Simulation summary

When a two-dimensional (2D) nanosheet of ZrHf₂S₂Se₄ in Cm (2-layer-thick film) is calculated with optB88-vdW (remark: doubtful), the EA is 5.34 eV.
We ran PBE+D3(BJ) on Al2AsP in P-4m2 (remark: doubtful) and found that its ⟨ε_∞⟩ is 8.741 and its isotropically averaged refractive index n(λ → ∞) is 2.957.